DFT results

r2SCAN predicts that Mg6Pd10Ag (P-31m, no. 162) has a CIE L* of 81, a CIELAB a* of 1, a b* (CIELAB color) of 4 and a CIE 1976 a,b chroma of 4.
r2SCAN gives Mg2Co5GaB2 (P4/mbm, no. 127) a spectral reflectance R(λ) at 450 nm of 46 %, a spectral reflectance R(λ) at 550 nm of 47 %, a spectral reflectance R(λ) at 633 nm of 50 % and a spectral reflectance R(λ) at 650 nm of 51 %.